[r2SCAN] alarsite (AlAsO4), (10-11)-oriented surface, terminated by a half-occupied layer of Al, with AlO beneath, from the bulk band edges: E_vac − E_CBM = 4.3 eV